* Hg2 Pt1 (P4/mmm, no. 123), Ag dopant on a Pt site, 1 in 8: DFT-PBEsol substitution energy 0.54 eV
* ordered CsCl0.5Br0.5 (R-3m, no. 166), I dopant on a Br site, 1 in 7: PBE+D4 (remark: doubtful: it includes the strain energy of another functional's geometry) substitution energy 0.45 eV
* cubic BaZrO3 (Pm-3m), Sn substituting for Zr, 1 in 8: DFT-PBE (remark: doubtful: it includes the strain energy of another functional's geometry) substitution energy 5.90 eV
* ordered Ge0.4375Si0.5625 (Pm, no. 6), P dopant on a Si site (site 5 of 9), 1 in 18: DFT-r2SCAN (remark: doubtful: it includes the strain energy of another functional's geometry) substitution energy 0.43 eV
* ordered Sn0.2Si0.8C (P3m1, no. 156), Nb dopant on a Sn site, 1 in 4: PET-MAD-S 1.6 (machine-learned potential) substitution energy -1.73 eV
* O3 Sn1 Zn1 (C2/m, no. 12), In dopant on a Sn site, 1 in 6: DFT-PBEsol substitution energy 2.36 eV
* MoN (P31c), O substituting for N (site 2 of 2), 1 in 16: DFT-r2SCAN substitution energy -1.33 eV
* orthorhombic CaCl2 (Pnnm), Br substituting for Cl, 1 in 16: PBE+D3(BJ) (remark: doubtful: it includes the strain energy of another functional's geometry) substitution energy 0.45 eV